DFT results

| formula | case | theory | remark | mean Born effective charge of Zr along a [e] | mean Born effective charge of Zr along b [e] | mean Born effective charge of Zr along c [e] | mean Born effective charge of O along a [e] | mean Born effective charge of O along b [e] | mean Born effective charge of O along c [e] |
|---|---|---|---|---|---|---|---|---|---|
| perovskite SrZrO3 with 2 Nd substituting for Sr and 1 Sr vacancy per 8 formula units | unstressed, most stable arrangement identified, Pm space group, pseudo-cubic notation with a ≤ b ≤ c | PBEsol on r2SCAN+rVV10 geometries | not checked against measurements | 5.70 | 5.85 | 5.93 | -2.75 | -2.77 | -2.83 |
| perovskite SrZrO3:Sn (2 Sn_Zr per 8 f.u.) | one quasirandom cell at its zero-stress lattice parameters, P21/m space group, pseudocubic axes ordered a ≤ b ≤ c | PBEsol on r2SCAN+rVV10 geometries | not checked against measurements | 5.95 | 5.80 | 5.77 | -2.67 | -2.67 | -2.67 |